Relaxed structures from a DFT study of CH2OH adsorbed on Mo(321) precovered with 1.2 C6H6 per nm²

They can include metastable forms and reference structures, such as a clean host or a free molecule. Learned potentials proposed many of the starting structures, and made any amorphous part.

A slab (C13H15Mo99O), relaxed in rev-vdW-DF2 with the first 45 atoms held:
128
Lattice="13.6343 0 0 -5.9991 12.2436 0 0 0 25" pbc="T T F"
Mo 0 0 6
Mo 2.363 1.36 6
Mo 4.727 2.721 6
Mo 7.09 4.081 6
Mo 9.453 5.442 6
Mo -1.818 6.802 6
Mo 0.545 8.162 6
Mo 2.909 9.523 6
Mo 5.272 10.883 6
Mo 9.271 0.291 6.841
Mo 11.635 1.652 6.841
Mo 0.364 3.012 6.841
Mo 2.727 4.373 6.841
Mo 5.09 5.733 6.841
Mo 7.453 7.093 6.841
Mo -3.818 8.454 6.841
Mo -1.454 9.814 6.841
Mo 0.909 11.175 6.841
Mo 4.908 0.583 7.683
Mo 7.272 1.943 7.683
Mo 9.635 3.304 7.683
Mo -1.636 4.664 7.683
Mo 0.727 6.025 7.683
Mo 3.09 7.385 7.683
Mo 5.454 8.745 7.683
Mo 7.817 10.106 7.683
Mo -3.454 11.466 7.683
Mo 0.545 0.875 8.525
Mo 2.909 2.235 8.525
Mo 5.272 3.595 8.525
Mo 7.635 4.956 8.525
Mo 9.998 6.316 8.525
Mo -1.272 7.677 8.525
Mo 1.091 9.037 8.525
Mo 3.454 10.397 8.525
Mo 5.817 11.758 8.525
Mo 9.817 1.166 9.366
Mo 12.18 2.526 9.366
Mo 0.909 3.887 9.366
Mo 3.272 5.247 9.366
Mo 5.636 6.608 9.366
Mo 7.999 7.968 9.366
Mo -3.272 9.328 9.366
Mo -0.909 10.689 9.366
Mo 1.454 12.049 9.366
Mo 3.096 0.115 10.209
Mo 5.451 1.474 10.221
Mo 7.816 2.837 10.215
Mo 10.181 4.193 10.222
Mo -1.091 5.556 10.222
Mo 1.274 6.915 10.21
Mo 3.637 8.282 10.207
Mo 5.999 9.641 10.218
Mo -5.268 10.992 10.216
Mo 3.482 3.133 11.04
Mo 5.838 4.494 11.045
Mo -3.072 7.211 11.038
Mo -0.712 8.571 11.039
Mo 12.387 0.423 11.071
Mo 1.127 1.778 11.072
Mo 8.19 5.857 11.091
Mo 1.649 9.931 11.08
Mo 4.025 11.307 11.065
Mo 7.999 0.694 11.85
Mo 10.375 2.063 11.903
Mo -0.9 3.422 11.906
Mo 1.463 4.775 11.874
Mo 3.833 6.126 11.868
Mo 6.183 7.509 11.93
Mo 8.548 8.859 11.878
Mo -2.709 10.209 11.874
Mo -0.357 11.584 11.925
Mo -0.507 6.406 12.743
Mo 3.655 1.024 12.77
Mo 6.043 2.315 12.762
Mo 8.36 3.704 12.777
Mo 10.743 5.082 12.761
Mo 1.81 7.787 12.763
Mo 4.193 9.168 12.772
Mo 6.593 10.488 12.792
Mo -4.704 11.853 12.759
Mo 12.843 1.238 13.488
Mo 1.593 2.623 13.462
Mo 4.001 4.062 13.529
Mo 8.721 6.728 13.454
Mo -2.54 8.136 13.541
Mo 2.185 10.817 13.468
Mo 4.526 12.151 13.475
Mo 6.345 5.288 13.643
Mo -0.197 9.364 13.622
Mo -0.318 4.241 14.225
Mo 4.282 7.116 14.247
Mo -2.244 11.227 14.25
Mo 6.254 0.161 14.255
Mo 8.574 1.554 14.289
Mo 10.915 2.915 14.301
Mo 2.018 5.556 14.306
Mo 6.785 8.318 14.261
Mo -4.506 9.658 14.32
H 9.487 4.559 15.491
C 5.172 4.294 15.644
C -1.336 8.418 15.645
C 3.729 4.6 15.844
H 5.462 3.262 15.861
C 6.196 5.299 15.875
H -1.037 7.391 15.867
C -2.779 8.719 15.85
C -0.319 9.434 15.853
C 9.355 2.651 16.122
O 10.016 3.956 16.092
C 5.771 6.685 16.099
C -0.75 10.815 16.097
C 3.38 5.992 16.216
H 0.658 9.119 16.231
C -3.134 10.111 16.221
H 8.263 2.781 16.328
H 7.147 4.979 16.311
H 3.177 3.803 16.353
H -3.325 7.921 16.366
C 4.412 6.968 16.46
H 6.548 7.384 16.475
C -2.106 11.089 16.468
H 0.027 11.515 16.473
H 2.428 6.159 16.749
H -4.089 10.277 16.747
H 4.16 7.924 16.925
H -2.365 12.041 16.937
H 9.809 2.104 16.958

A slab (C13H15Mo99O), relaxed in rev-vdW-DF2 with the first 45 atoms held:
128
Lattice="13.6343 0 0 -5.9991 12.2436 0 0 0 25" pbc="T T F"
Mo 0 0 6
Mo 2.363 1.36 6
Mo 4.727 2.721 6
Mo 7.09 4.081 6
Mo 9.453 5.442 6
Mo -1.818 6.802 6
Mo 0.545 8.162 6
Mo 2.909 9.523 6
Mo 5.272 10.883 6
Mo 9.271 0.291 6.841
Mo 11.635 1.652 6.841
Mo 0.364 3.012 6.841
Mo 2.727 4.373 6.841
Mo 5.09 5.733 6.841
Mo 7.453 7.093 6.841
Mo -3.818 8.454 6.841
Mo -1.454 9.814 6.841
Mo 0.909 11.175 6.841
Mo 4.908 0.583 7.683
Mo 7.272 1.943 7.683
Mo 9.635 3.304 7.683
Mo -1.636 4.664 7.683
Mo 0.727 6.025 7.683
Mo 3.09 7.385 7.683
Mo 5.454 8.745 7.683
Mo 7.817 10.106 7.683
Mo -3.454 11.466 7.683
Mo 0.545 0.875 8.525
Mo 2.909 2.235 8.525
Mo 5.272 3.595 8.525
Mo 7.635 4.956 8.525
Mo 9.998 6.316 8.525
Mo -1.272 7.677 8.525
Mo 1.091 9.037 8.525
Mo 3.454 10.397 8.525
Mo 5.817 11.758 8.525
Mo 9.817 1.166 9.366
Mo 12.18 2.526 9.366
Mo 0.909 3.887 9.366
Mo 3.272 5.247 9.366
Mo 5.636 6.608 9.366
Mo 7.999 7.968 9.366
Mo -3.272 9.328 9.366
Mo -0.909 10.689 9.366
Mo 1.454 12.049 9.366
Mo 3.093 0.113 10.225
Mo 5.456 1.476 10.21
Mo 7.818 2.838 10.206
Mo 10.182 4.201 10.219
Mo -1.083 5.549 10.216
Mo 1.28 6.915 10.21
Mo 3.64 8.274 10.227
Mo 5.993 9.643 10.215
Mo -5.271 10.993 10.215
Mo 1.113 1.768 11.039
Mo 3.469 3.128 11.04
Mo 1.665 9.934 11.04
Mo 4.014 11.298 11.044
Mo 12.371 0.414 11.089
Mo 5.835 4.495 11.086
Mo 8.21 5.863 11.066
Mo -3.063 7.223 11.068
Mo -0.689 8.583 11.07
Mo 8.013 0.69 11.869
Mo 10.365 2.068 11.924
Mo -0.904 3.414 11.881
Mo 1.478 4.765 11.877
Mo 3.832 6.141 11.932
Mo 6.206 7.519 11.901
Mo 8.549 8.865 11.871
Mo -2.725 10.212 11.905
Mo -0.352 11.577 11.875
Mo 3.679 0.947 12.749
Mo 5.995 2.34 12.769
Mo 8.378 3.726 12.779
Mo 10.775 5.048 12.795
Mo -0.516 6.406 12.757
Mo 1.836 7.827 12.769
Mo 4.211 9.132 12.761
Mo 6.546 10.504 12.773
Mo -4.721 11.875 12.754
Mo 12.9 1.279 13.454
Mo 1.639 2.682 13.548
Mo 6.372 5.343 13.481
Mo 8.719 6.724 13.476
Mo -2.584 8.036 13.465
Mo -0.232 9.426 13.463
Mo 2.177 10.867 13.53
Mo 3.99 3.91 13.621
Mo 4.517 12.094 13.633
Mo 4.422 6.951 14.244
Mo 6.762 8.334 14.232
Mo 6.198 0.113 14.316
Mo 8.473 1.675 14.254
Mo 10.969 2.878 14.26
Mo -0.318 4.213 14.322
Mo 1.95 5.784 14.252
Mo -4.561 9.763 14.323
Mo -2.161 11.043 14.253
C 2.852 2.974 15.645
C 3.359 11.089 15.644
H -5.219 11.776 15.615
H 3.643 10.053 15.849
C 1.921 11.409 15.847
H 3.154 1.948 15.87
C 1.41 3.277 15.857
C 3.872 3.987 15.855
C 4.393 12.082 15.867
C 9.982 1.223 16.103
C 3.444 5.365 16.106
C -3.569 10.731 16.136
C 7.583 0.561 16.221
H 4.848 3.668 16.235
C 1.057 4.67 16.222
O -5.014 10.969 16.17
H 5.362 11.747 16.249
H 0.863 2.485 16.38
H 1.361 10.616 16.354
H -3.009 11.665 16.381
C 8.629 1.524 16.465
H 10.769 1.917 16.468
C 2.089 5.645 16.472
H 4.222 6.064 16.479
H 6.637 0.734 16.762
H 0.103 4.838 16.75
H 8.391 2.48 16.937
H 1.832 6.597 16.942
H -3.371 9.989 16.919

A slab (C13H15Mo99O), relaxed in rev-vdW-DF2 with the first 45 atoms held:
128
Lattice="13.6343 0 0 -5.9991 12.2436 0 0 0 25" pbc="T T F"
Mo 0 0 6
Mo 2.363 1.36 6
Mo 4.727 2.721 6
Mo 7.09 4.081 6
Mo 9.453 5.442 6
Mo -1.818 6.802 6
Mo 0.545 8.162 6
Mo 2.909 9.523 6
Mo 5.272 10.883 6
Mo 9.271 0.291 6.841
Mo 11.635 1.652 6.841
Mo 0.364 3.012 6.841
Mo 2.727 4.373 6.841
Mo 5.09 5.733 6.841
Mo 7.453 7.093 6.841
Mo -3.818 8.454 6.841
Mo -1.454 9.814 6.841
Mo 0.909 11.175 6.841
Mo 4.908 0.583 7.683
Mo 7.272 1.943 7.683
Mo 9.635 3.304 7.683
Mo -1.636 4.664 7.683
Mo 0.727 6.025 7.683
Mo 3.09 7.385 7.683
Mo 5.454 8.745 7.683
Mo 7.817 10.106 7.683
Mo -3.454 11.466 7.683
Mo 0.545 0.875 8.525
Mo 2.909 2.235 8.525
Mo 5.272 3.595 8.525
Mo 7.635 4.956 8.525
Mo 9.998 6.316 8.525
Mo -1.272 7.677 8.525
Mo 1.091 9.037 8.525
Mo 3.454 10.397 8.525
Mo 5.817 11.758 8.525
Mo 9.817 1.166 9.366
Mo 12.18 2.526 9.366
Mo 0.909 3.887 9.366
Mo 3.272 5.247 9.366
Mo 5.636 6.608 9.366
Mo 7.999 7.968 9.366
Mo -3.272 9.328 9.366
Mo -0.909 10.689 9.366
Mo 1.454 12.049 9.366
Mo 3.093 0.113 10.221
Mo 5.461 1.469 10.22
Mo 7.822 2.839 10.204
Mo 10.178 4.198 10.219
Mo -1.092 5.56 10.216
Mo 1.278 6.913 10.22
Mo 3.641 8.277 10.213
Mo 5.993 9.645 10.212
Mo -5.274 10.995 10.214
Mo 3.473 3.126 11.031
Mo 5.841 4.493 11.043
Mo 1.666 9.933 11.042
Mo 4.023 11.298 11.043
Mo 12.374 0.417 11.091
Mo 1.118 1.778 11.07
Mo 8.192 5.859 11.083
Mo -3.067 7.227 11.067
Mo -0.702 8.583 11.072
Mo 8.017 0.684 11.869
Mo 10.377 2.068 11.932
Mo -0.895 3.441 11.903
Mo 1.458 4.778 11.873
Mo 3.834 6.118 11.861
Mo 6.193 7.513 11.927
Mo 8.537 8.861 11.855
Mo -2.727 10.227 11.901
Mo -0.365 11.561 11.885
Mo 6.024 2.324 12.72
Mo 1.833 7.793 12.748
Mo 4.202 9.148 12.743
Mo 3.678 0.984 12.763
Mo 8.357 3.741 12.783
Mo 10.751 5.066 12.792
Mo -0.508 6.417 12.775
Mo 6.561 10.497 12.804
Mo -4.717 11.857 12.774
Mo 12.91 1.261 13.486
Mo 1.6 2.615 13.458
Mo 3.998 4.039 13.526
Mo 8.732 6.74 13.461
Mo -2.568 8.071 13.477
Mo -0.242 9.421 13.456
Mo 6.338 5.295 13.647
Mo 2.193 10.867 13.55
Mo 4.535 12.095 13.623
Mo 8.49 1.71 14.249
Mo 4.297 7.098 14.236
Mo 6.224 0.101 14.294
Mo 10.959 2.882 14.253
Mo -0.318 4.262 14.251
Mo 2.012 5.559 14.293
Mo 6.794 8.328 14.265
Mo -4.528 9.71 14.288
Mo -2.16 11.113 14.315
H 2.351 0.463 15.579
C 5.178 4.273 15.649
C 3.376 11.187 15.658
H 5.465 3.237 15.844
C 3.741 4.583 15.843
C 6.206 5.273 15.872
H 3.677 10.163 15.891
C 1.927 11.481 15.853
C 4.385 12.207 15.87
C 9.948 1.343 16.115
C 5.789 6.657 16.101
C -3.735 10.777 16.129
O -3.08 12.085 16.118
C 7.566 0.63 16.222
H 7.183 4.951 16.242
C 3.392 5.981 16.198
H -4.827 10.907 16.333
H 5.36 11.896 16.259
H 3.181 3.792 16.353
C 4.43 6.951 16.449
H 1.389 10.685 16.381
C 8.587 1.611 16.478
H 10.719 2.045 16.497
H 6.569 7.354 16.474
H 6.605 0.79 16.739
H 2.441 6.155 16.73
H 4.184 7.897 16.938
H 8.323 2.56 16.952
H -3.281 10.216 16.956

A slab (C13H15Mo99O), relaxed in rev-vdW-DF2 with the first 45 atoms held:
128
Lattice="13.6343 0 0 -5.9991 12.2436 0 0 0 25" pbc="T T F"
Mo 0 0 6
Mo 2.363 1.36 6
Mo 4.727 2.721 6
Mo 7.09 4.081 6
Mo 9.453 5.442 6
Mo -1.818 6.802 6
Mo 0.545 8.162 6
Mo 2.909 9.523 6
Mo 5.272 10.883 6
Mo 9.271 0.291 6.841
Mo 11.635 1.652 6.841
Mo 0.364 3.012 6.841
Mo 2.727 4.373 6.841
Mo 5.09 5.733 6.841
Mo 7.453 7.093 6.841
Mo -3.818 8.454 6.841
Mo -1.454 9.814 6.841
Mo 0.909 11.175 6.841
Mo 4.908 0.583 7.683
Mo 7.272 1.943 7.683
Mo 9.635 3.304 7.683
Mo -1.636 4.664 7.683
Mo 0.727 6.025 7.683
Mo 3.09 7.385 7.683
Mo 5.454 8.745 7.683
Mo 7.817 10.106 7.683
Mo -3.454 11.466 7.683
Mo 0.545 0.875 8.525
Mo 2.909 2.235 8.525
Mo 5.272 3.595 8.525
Mo 7.635 4.956 8.525
Mo 9.998 6.316 8.525
Mo -1.272 7.677 8.525
Mo 1.091 9.037 8.525
Mo 3.454 10.397 8.525
Mo 5.817 11.758 8.525
Mo 9.817 1.166 9.366
Mo 12.18 2.526 9.366
Mo 0.909 3.887 9.366
Mo 3.272 5.247 9.366
Mo 5.636 6.608 9.366
Mo 7.999 7.968 9.366
Mo -3.272 9.328 9.366
Mo -0.909 10.689 9.366
Mo 1.454 12.049 9.366
Mo 3.087 0.117 10.213
Mo 5.461 1.471 10.211
Mo 7.828 2.829 10.218
Mo 10.189 4.196 10.212
Mo -1.089 5.562 10.213
Mo 1.274 6.922 10.217
Mo 3.637 8.281 10.222
Mo 6.003 9.634 10.223
Mo -5.27 11.004 10.207
Mo 12.381 0.413 11.041
Mo 8.213 5.847 11.04
Mo -3.064 7.216 11.043
Mo 4.019 11.294 11.043
Mo 1.103 1.783 11.084
Mo 3.483 3.14 11.063
Mo 5.85 4.497 11.069
Mo -0.716 8.582 11.092
Mo 1.663 9.95 11.073
Mo 8.005 0.692 11.905
Mo 10.382 2.041 11.868
Mo -0.886 3.436 11.925
Mo 1.482 4.803 11.906
Mo 3.835 6.164 11.898
Mo 6.189 7.483 11.877
Mo 8.562 8.84 11.868
Mo -2.72 10.226 11.928
Mo -0.361 11.588 11.869
Mo 10.756 5.065 12.744
Mo 6.556 10.487 12.721
Mo 3.665 0.964 12.781
Mo 6.028 2.313 12.775
Mo 8.385 3.701 12.762
Mo -0.537 6.446 12.801
Mo 1.827 7.799 12.778
Mo 4.213 9.158 12.762
Mo -4.739 11.893 12.773
Mo 1.66 2.617 13.475
Mo 3.976 3.952 13.483
Mo 6.318 5.313 13.46
Mo 8.734 6.773 13.545
Mo -0.177 9.475 13.47
Mo 2.143 10.812 13.47
Mo 4.533 12.227 13.54
Mo 12.883 1.211 13.647
Mo -2.561 8.009 13.627
Mo -0.279 4.238 14.246
Mo 2.025 5.608 14.232
Mo 4.393 6.976 14.227
Mo -4.623 9.853 14.243
Mo -2.156 11.031 14.235
Mo 6.205 0.267 14.347
Mo 10.857 3.011 14.253
Mo 6.745 8.248 14.289
Mo 8.527 1.532 14.363
C 11.759 0.143 15.643
C 9.914 7.085 15.654
C 12.844 1.092 15.845
H 5.092 1.918 15.835
C 8.462 7.364 15.846
H 6.007 11.335 15.811
C 10.351 0.518 15.889
H 10.224 6.063 15.884
C -2.719 8.112 15.867
C -1.142 2.496 16.042
C -3.166 9.489 16.108
H 0.177 0.731 16.202
O 5.578 1.148 16.233
C 7.029 1.43 16.224
C 8.09 8.756 16.209
C 10.073 1.924 16.257
H -1.741 7.809 16.253
H 7.171 2.513 16.381
C 11.163 2.859 16.433
H -0.32 3.165 16.376
H 7.931 6.566 16.377
H 3.762 11.989 16.393
C -4.531 9.745 16.468
H -2.403 10.195 16.498
H 7.128 8.909 16.726
H 9.211 2.134 16.894
H -4.804 10.689 16.946
H 10.987 3.8 16.96
H 7.431 0.85 17.066
